Calculations on a (210)-oriented HfMoSi surface [Pnma] with PET-MAD, on structures that it relaxed and DFT didn't (remark: on (210), with the saddle 0.54 eV below the gas) yield an activation energy for dissociative chemisorption of NH3(g) (ML potential energies and geometries) of 0.00 eV.